compound & space group & method & calculated band gap [eV] \\
\hline
BaTeWO6 & P3 & RS-DDH & 4.97 \\